## Co4LuB4 (P4_2/n, tetragonal)
a learned potential, quasi-harmonic to first order, on a structure that the potential relaxed and DFT didn't results
linear thermal expansion coefficient α_c at room temperature calculated with a machine learning interatomic potential: 6.9 10⁻⁶/K

## Cu2As (Fm-3m, cubic)
a learned potential, quasi-harmonic to first order, on a structure that the potential relaxed and DFT didn't results
linear thermal expansion coefficient α_c at room temperature calculated with a machine learning interatomic potential: 15.6 10⁻⁶/K